DFT results

Ga2BaS2Se2 (space group Cccm), at the lattice parameters of BaAl2S2Se2 by DFT (LDA) -> theoretical band gap 2.04 eV
Ni2Ge (space group P63/mmc), +1% biaxial strain in the (11-20) plane by HISS -> theoretical band gap 0.00 eV
AlGaAs2 (space group Pmm2), at the lattice parameters of GaAlP2 by DD-r2SCANH -> theoretical band gap 1.99 eV
BeZn3Te4 (space group I-42m) by WC -> theoretical band gap 1.78 eV
Cu2ScNaCl6 (space group R-3) by HSEsol+SOC -> theoretical band gap 3.63 eV
BaAgO2 (space group P4/mmm) by DFT-HSE06 -> theoretical band gap 0.00 eV
IrNaK2H6 (space group Fm-3m), ε_biax = +1.6% in the (110) plane, all other strains zero by DSH -> theoretical band gap 5.82 eV
CdBeGeS3O (space group P1), (010) biaxial strain, ε = -1% by HLE17 -> theoretical band gap 2.47 eV
TlCaSbBr5Cl (space group P1) by DFT (LDA) -> theoretical band gap 2.58 eV
Zr2HfB6 (space group P6/mmm) by HSE12 -> theoretical band gap 0.00 eV
Al2CuNiRu (space group I4mm), uniaxially strained by +1.2% along [110] by DFT-HSE06 -> theoretical band gap 0.00 eV
ZnAuRuZr (space group I-4m2) by HSEsol -> theoretical band gap 0.00 eV
Zr2Co (space group I4/mmm), on the lattice of Ti2Co by DFT-HSE06 -> theoretical band gap 0.00 eV; vs expt.: unstrained Zr2Co (I4/mcm): band gap = 0 eV (a metal, no gap)
Ti3CoIr2Al6 (space group Cmmm), at 20 GPa by DFT-HSE06 -> theoretical band gap 0.00 eV
Si7C (space group Pmm2), [010] axis strained by +2.4%, remaining dimensions unchanged by DFT-HSE06 -> theoretical band gap 0.17 eV
AgCuSc2Se4 (space group Cm), under 3 GPa pressure by DFT (LDA) -> theoretical band gap 0.48 eV